Computed values

When monoclinic Ca2Cu2HfS5 [C2/m] is calculated with r²SCAN+rVV10, the volume is 19 Å³ per atom.
When AgCuZnSiTe4 [I-4] is calculated with r2SCAN, the electronic permittivity by r2SCAN is 10.02.